r²SCAN + dilute-defect thermodynamics predicts that TiSi (Pnma, #62) (Si-rich by 0.2 at.%) (remark: this method missed its lab check on diffusion in compounds; a lower path may exist) has an apparent a-axis diffusion activation energy at 300 °C, Si antisite–vacancy complex mechanism, formation plus migration of 3.51 eV.